Computed values

With PBE0-D3(BJ)//ωB97X-D3(BJ), we obtain for the protonolysis reaction RhCl₃(g) + H₂O₂(g) → Rh(OOH)Cl₂(g) + HCl(g) (remark: the same calculation in ωB97M-V missed its lab check on transition metals' reaction enthalpies; a ground state's spin is unsure) a molar reaction enthalpy ΔrH at T = 298 K of -3.6 kJ/mol.
With ωB97M-V//ωB97X-D3(BJ), we obtain for the ligand-exchange reaction ScBr₃ + Al(N(CH₃)₂)3 → Sc(N(CH₃)₂)Br₂ + Al(N(CH₃)₂)2Br in the gas phase (remark: not checked against measurements) a molar reaction enthalpy ΔrH at T = 298 K of -4.4 kJ/mol, a Gibbs free energy of reaction at 100 °C and 1 bar of -13.6 kJ/mol, a Gibbs free energy of reaction at 200 °C and 1 bar of -16.0 kJ/mol, a Gibbs free energy of reaction at 300 °C and 1 bar of -18.3 kJ/mol and a Gibbs free energy of reaction at 400 °C and 1 bar of -20.6 kJ/mol.